Task: estimate the DFT-HSE06 result for In₂VO₅ in #33.
Answer: phonon mean free path at 50% cumulative lattice thermal conductivity at 300 K (BTE, HSE06) 43.3 nm and relative contribution of four-phonon processes to the scattering of heat-carrying modes at 300 K, from the Boltzmann transport equation with HSE06 4.2 %